First-principles data

The point defect Mg_Ti[0] in CMgTi3 (Pm-3m) (40-atom cell, μi = μi(pure element)) was studied in OFR2 (remark: doubtful: it includes the strain energy of another functional's geometry), where its formation energy E_f equals 1.25 eV.
Within HSE06, Ru3NiAl4 (I4/mmm) (remark: doubtful) is found to have a mean density of states in a window of roughly ±0.4 eV centred on EF of 0.298 states/eV per atom.
Within HSE06, the point defect Sn_Ta in tantalum disilicide (P3212) (substituted fraction x = 1/9) is found to have a mean density of states in a window of roughly ±0.4 eV centred on EF of 0.251 states/eV per atom.
Within PBEsol, Pd2Si3Y3 (P21/m) is found to have a mean density of states in a window of roughly ±0.4 eV centred on EF of 0.497 states/eV per atom.
A two-dimensional (2D) nanosheet of GeInS3 (C2/m) (2-layer slab) was studied in r2SCAN+D3(BJ)-ATM, where its CBM depth below vacuum equals 4.79 eV.
Within DD-PBE0, In substituting for Pd in BaLa2PdO5 (P4/mbm) (1 in 4) is found to have a theoretical width of the largest electronic gap close to EF of 2.019 eV, a theoretical ε(lowest unoccupied) − ε(highest occupied) of 2.019 eV, a net spin magnetization integrated over the cell of 1 Bohr magnetons and a largest local spin magnetic moment μ_spin of 0.687 Bohr magnetons.
The point defect I_Se in Cd6SeTe5 (P1) (substituted fraction x = 1/4) was studied in r²SCAN, where its lattice parameter a equals 4.638 Å, its b-axis lattice constant equals 7.522 Å, its length of lattice vector c equals 12.21 Å, its average bond length at the dopant site (4 nearest neighbors) equals 3.095 Å and its volume change per atom equals 2.114 %.
A neutral Cd vacancy (site 2 of 3) in Mg2Cd4S3Se3 (P2/m) (24-atom cell) was studied in r²SCAN, where its theoretical width of the largest electronic gap close to EF equals 0.968 eV and its theoretical ε(lowest unoccupied) − ε(highest occupied) equals 0.000 eV.
Within HSE06, the (100) surface of K4OBr2 (I4/mmm) (7.7 Å film) is found to have a mean NN distance of 2.785 Å, a vertical distance between the film's topmost and bottommost nuclei of 5.713 Å and a shortest interatomic distance d_min of 2.532 Å.
The (010) surface of Sc5SeS5 (P-1) (16.4 Å film) was studied in HSE06, where its mean density of states in a window of roughly ±0.2 eV centred on EF equals 0.273 states/eV per atom.
MgLa2Zn (P4/mmm) was studied in HISS, where its theoretical band gap equals 0.00 eV.
Within r2SCAN+D3(BJ), a two-dimensional (2D) nanosheet of AlNi5Se2 (I4/mmm) (1-layer slab) is found to have a cleavage energy Ecl of 0.56 J/m^2.